DFT results

crystal & symmetry & system & functional & remark & result \\
\hline
ZnGa2Se3Te & C2 & - & DFT-PBEsol & - & harmonic average of the effective mass of holes over crystal directions 0.247 m0 \\
InNb3 & P4/mmm, No. 123 & neutral Nb on the In site (Nb_In), 32-atom cell & r²SCAN+D3(BJ) & - & electronic density of states near the Fermi level (within about 0.4 eV) 0.689 states/eV per atom \\
Pt3In2 & P63/mmc & Bi substituting for In (site 3 of 3), 1 in 16 & DFT-r2SCAN & - & substitution energy 1.39 eV \\
CsB3H3 & Fm-3m & neutral H vacancy, 28-atom cell & DFT-HSE06 & - & theoretical largest E_g near the Fermi energy 2.588 eV; theoretical E_gap (HOMO-LUMO) 2.588 eV; net spin magnetic moment per cell 1 Bohr magnetons; largest atomic spin magnetic moment 0.254 Bohr magnetons \\
CoRu2Sc3 & Cmmm, No. 65 & - & DFT-PBEsol & - & wavenumber of the lowest-lying optical phonon at the Brillouin zone centre (negative if imaginary) 123.7 cm-1 \\
HgTl2Br4 & C2/m, No. 12 & - & AM05 & doubtful: it relaxed to a cell whose proportions differ from the given one's by over 8% & theoretical minimum vertical band gap 2.080 eV \\
Pt2Ni5 & I4/mmm & (101) surface, 7.9 Å film & DFT-PBEsol & - & total magnetic moment per atom 0.57 μ_B/atom \\
Zr2Y3N4 & P-3m1, No. 164 & neutral vacant Zr site (Va_Zr), 36-atom cell & HSE12s & - & electronic density of states near the Fermi level (within about 0.4 eV) 0.367 states/eV per atom \\
Al6Pd5 & C2/m, No. 12 & neutral vacant Pd site (Va_Pd) (site 1 of 3), 33-atom cell, Al-rich & r²SCAN+D3(BJ)-ATM & - & energy of formation 0.58 eV \\
Fe5Si & Cmmm, No. 65 & - & PBEsol+DMFT & - & maximum PM-phase persistent d-shell moment 1.965 Bohr magnetons; largest unscreened (instantaneous) d-shell local moment 2.396 Bohr magnetons \\
MgIn8Bi6 & R-3 & Pb substituting for Bi, 1 in 12 & DFT-r2SCAN & - & substitution energy 0.06 eV \\
RbCl2(100) surface & I4/mmm, No. 139 & 4.5 Å film & DFT-HSE06 & - & theoretical bandgap energy 3.96 eV \\
BiMgRb(100) surface & P4/nmm, No. 129 & 12.4 Å film & DFT-HSE06 & - & E_surf 0.37 J/m^2 \\
AuNbTi(001) surface & P4/nmm, No. 129 & 9.2 Å film & DFT (LDA) & - & WF 4.70 eV \\
HfGeO4 & P-421m & - & MACE-MPA-0 (machine-learned potential) & - & Voigt–Reuss–Hill shear modulus 99.79 GPa; modulus of elasticity (Hill average) 254.2 GPa; stiffness matrix element C11 239.9 GPa; stiffness matrix element C12 153.2 GPa; stiffness matrix element C13 129.7 GPa; stiffness matrix element C33 408.1 GPa \\
Ti2Ge & I4/mmm & (001) surface, 21.4 Å film & LDA (VWN) & doubtful: it includes the strain energy of another functional's geometry & E_surf 1.75 J/m^2 \\
AlRu2Sc3 & P4/mmm, No. 123 & - & DFT-HSE06 & - & theoretical bandgap energy 0.00 eV \\
Ga3In3P2As4 & P1, No. 1 & neutral vacant As site (Va_As) (site 4 of 4), 24-atom cell & DFT-HSE06 & - & theoretical E_gap (HOMO-LUMO) 0.000 eV \\
W2TaZrC4 & P21/m, No. 11 & - & SevenNet-0 (machine-learned potential) & - & formation energy from the elements -0.37 eV atom⁻¹ \\
HP-Bi2O3 & P31c & Pd substituting for Bi (5-fold site), 6.25% Pd & r²SCAN+D3(BJ)-ATM & - & net spin magnetic moment per cell 1 Bohr magnetons; largest atomic spin magnetic moment 0.500 Bohr magnetons \\
Cd2SeTe & P4/nmm, No. 129 & - & DFT (LDA) & - & theoretical bandgap energy 0.00 eV \\
HfTe & - & (11-20) thin film, about 7 Å thick, with Se for the outermost Te & DFT-HSE06 & - & theoretical bandgap energy 0.32 eV \\
C49 TiSi2 & Cmcm & - & HSE12s & - & electronic density of states near the Fermi level (within about 0.2 eV) 0.205 states/eV per atom \\
MoTaO4(110) surface & I41md, No. 109 & 7.3 Å film & r²SCAN+D3(BJ)-ATM & - & E_surf 1.58 J/m^2 \\
ZrP2O6F2 & - & nanosheet & DFT-PBEsol & - & EA 3.66 eV \\
LaMg2Ca & Fm-3m, No. 225 & neutral vacant Mg site (Va_Mg), 32-atom cell, from the pure elements & DFT-PBEsol & - & energy of formation 1.14 eV \\
Mo2Ga2C & P63/mmc & - & DFT (LDA) & - & electronic density of states near the Fermi level (within about 0.4 eV) 0.436 states/eV per atom \\
Ga6InSb7 & P1, No. 1 & substitutional B on the Ga site (B_Ga) (site 1 of 3), 1 in 12 & DFT-HSE06 & doubtful: the cell isn't fully relaxed & theoretical largest E_g near the Fermi energy 0.833 eV; theoretical E_gap (HOMO-LUMO) 0.833 eV \\
Y4S3O4 & Amm2 & - & MACE-MPA-0 (machine-learned potential) & - & atomic volume 17.4 A^3/atom \\
PtGe2(110) surface & Pnnm, No. 58 & 4.2 Å film & WC & doubtful & WF 4.84 eV \\
Pt5Pd2Zn & I4/mmm & Al substituting for Pt (next to 8 Pt and 4 Zn), 1 in 25 & DFT-r2SCAN & - & substitution energy -2.30 eV \\
Cu2CoCa2O5 & Cmmm, No. 65 & - & DFT-r2SCAN & - & formation energy from the elements -1.79 eV atom⁻¹ \\